BaRuOF4 in Pbcm by DFT (r2SCAN) => bulk-to-shear modulus ratio 2.18, speed of longitudinal sound waves 4.22 km/s, vt 2.25 km/s, Debye sound velocity vD 2.51 km/s, θD 310 K, κ_min 0.83 W m⁻¹ K⁻¹
Y₆BiSb₅ in C2/m by r²SCAN+rVV10 => nearest-neighbour bond length d(Y–Sb) 3.08 angstrom, nearest-neighbour bond length d(Y–Bi) 3.13 angstrom
C15H7F3N2OS in P-1 by r²SCAN+rVV10 => formation energy per atom -0.18 eV per atom
HfZr₅In₂ in Pbam by DFT (r2SCAN) => principal EFG component Vzz at the Hf site -10.2 ×10²¹ V/m², Hf quadrupolar asymmetry parameter ηQ 0.00, magnitude of CQ(Hf) 834 MHz, highest nuclear quadrupole resonance frequency of hafnium 179 MHz, principal EFG component Vzz at the In site -0.54 ×10²¹ V/m², In quadrupolar asymmetry parameter ηQ 0.08
Ba₃Au₈Zn₃ in C2/m by DFT (r2SCAN) => calculated SOC-corrected band gap 0.00 eV
gunningite (ZnSO₄·H₂O) by hybrid DFT (HSE06) => calculated bandgap energy 6.63 eV
C₁₀H₁₈O₄ in P2₁/c by DFT (r2SCAN) => r2SCAN-calculated gap in the absence of spin-orbit effects 5.69 eV
Ti₈FeNi₃ in P4/mmm by DFT (r2SCAN) => lightness (L*) 81, CIELAB a* (+ red, − green) -3, b* 5, CIE 1976 a,b chroma 6